DFT results

Al2AgIr2MnTi2 [P-4m2]; r2SCAN; Ti–Ir nearest-neighbor distance 2.58 Å; Ti–Mn nearest-neighbor distance 2.58 Å; Ir–Al nearest-neighbor distance 2.61 Å; Mn–Al nearest-neighbor distance 2.61 Å; Ag–Al nearest-neighbor distance 2.68 Å
PbSr4O6 [R-3c]; r2SCAN; Pb–O nearest-neighbor distance 2.20 Å; Sr–O nearest-neighbor distance 2.50 Å
AlZnPt2Co2Hf2 [P-4m2]; r2SCAN; Hf–Pt nearest-neighbor distance 2.68 Å; Pt–Al nearest-neighbor distance 2.68 Å; Hf–Co nearest-neighbor distance 2.70 Å; Co–Zn nearest-neighbor distance 2.71 Å
Sn2Mg4La [P42/mnm]; r2SCAN; Mg–Sn nearest-neighbor distance 2.90 Å; La–Sn nearest-neighbor distance 3.42 Å
Fe2IrPt [I4/mmm]; r2SCAN; Fe–Ir nearest-neighbor distance 2.64 Å; Fe–Pt nearest-neighbor distance 2.64 Å
Ru6Zr5Y [Cmmm]; r2SCAN; Zr–Ru nearest-neighbor distance 2.79 Å; Y–Ru nearest-neighbor distance 2.87 Å
PtNi2 [I41/amd]; r2SCAN; Ni–Pt nearest-neighbor distance 2.55 Å; dNN(Ni–Ni) 2.56 Å
SnNpHgCl6 [P312]; r2SCAN+rVV10; Np–Cl nearest-neighbor distance 2.62 Å; Sn–Cl nearest-neighbor distance 2.83 Å; Hg–Cl nearest-neighbor distance 3.45 Å
Bi2MgSe4 [Fd-3m]; r2SCAN+rVV10; Mg–Se nearest-neighbor distance 2.59 Å; Bi–Se nearest-neighbor distance 2.93 Å
ZrMnSr2Se5 [Cmc21]; r2SCAN+rVV10; Mn–Se nearest-neighbor distance 2.44 Å; Zr–Se nearest-neighbor distance 2.64 Å; Sr–Se nearest-neighbor distance 3.05 Å
C9H14BrN [P21]; r2SCAN+rVV10; H–N nearest-neighbor distance 1.03 Å; C–H nearest-neighbor distance 1.08 Å; dNN(C–C) 1.39 Å; H–Br nearest-neighbor distance 2.23 Å
Au8Ni4La [I4/mmm]; r2SCAN; Ni–Au nearest-neighbor distance 2.63 Å; La–Au nearest-neighbor distance 3.05 Å